According to DFT-r2SCAN, Mn substituting for V in B2 VRu in Pm-3m (12.5% Mn) has a spin polarization near E_F of 54.34 %, a net spin magnetisation per cell of 8.373 μ_B and a largest atomic spin magnetic moment of 3.858 μ_B.